Calculated properties

OFR2 gives IrCu2Al4 in Cmmm a formation energy from the elements of -0.50 eV/atom.
PBEsol predicts that Ag2HgGeTe4 in I-4 has a formation energy from the elements of -0.06 eV/atom.
PBEsol predicts that Mo2WRu3Ni6 intermetallic in C2/m has a formation energy from the elements of -0.04 eV/atom.
PBEsol gives AuIn2 intermetallic in R-3m a formation energy from the elements of -0.06 eV/atom. Experiment gives AuIn2 (Fm-3m) a formation enthalpy of -18 kcal/mol, or -0.26 eV/atom (298.15 K).
PBEsol gives Cd3ZnS2Te2 in R3m a formation energy from the elements of -0.50 eV/atom.
vdW-DF gives TiAuZnSn intermetallic in Pmmm a formation energy from the elements of -0.21 eV/atom.
MS-PBEl predicts that Mg4VPAs6 in Cm has a formation energy from the elements of -0.24 eV/atom.
r2SCAN+SOC gives Sc2Zn intermetallic in Cmcm a formation energy from the elements of -0.28 eV/atom.
TPSS predicts that ordered Na0.5Li0.5O in P-6m2 has a formation energy from the elements of -1.06 eV/atom.
TM gives Sc2RuPd intermetallic in Fm-3m a formation energy from the elements of -0.71 eV/atom.
mBEEF predicts that Pb3ZrTi2O9 in P4mm has a formation energy from the elements of -2.57 eV/atom.
vdW-DF-C09 gives BaO4Br2 in Ccce a formation energy from the elements of -1.10 eV/atom.
PET-MAD-S 1.6 (machine-learned potential) predicts that antiperovskite Mg3NAs has a formation energy from the elements of -0.91 eV/atom.
LDA predicts that BaSr3Pd intermetallic in Pm-3m (remark: doubtful: the cell isn't fully relaxed) has a formation energy from the elements of -0.22 eV/atom.
PBEsol predicts that HfFeIrTl intermetallic in F-43m has a formation energy from the elements of -0.11 eV/atom.
r2SCAN+D3(BJ)-ATM gives Y2VAsO8 in I-4m2 a formation energy from the elements of -2.99 eV/atom.
TM predicts that YTaN2 in P63/mmc has a formation energy from the elements of -1.56 eV/atom.
MACE-MPA-0 (machine-learned potential) gives Mg2CdIr9 intermetallic in Imm2 a formation energy from the elements of -0.08 eV/atom.
r2SCAN+D3(BJ)-ATM predicts that Li2HgSiS3Te in Cm has a formation energy from the elements of -0.91 eV/atom.
PBEsol gives Gd3CuO6 in P-1 a formation energy from the elements of -2.84 eV/atom.
PBEsol predicts that BaAs2 (barium arsenide) in C2/c has a formation energy from the elements of -0.81 eV/atom.
HSE06 gives InPd2Cu intermetallic in Fm-3m a formation energy from the elements of -0.57 eV/atom.
LDA gives Ta2Fe2Ir3Rh in Fmmm (remark: doubtful: it includes the strain energy of another functional's geometry) a formation energy from the elements of -0.45 eV/atom.
LDA predicts that AlSbO4 (aluminum antimonate) in P3_121 has a formation energy from the elements of -1.95 eV/atom.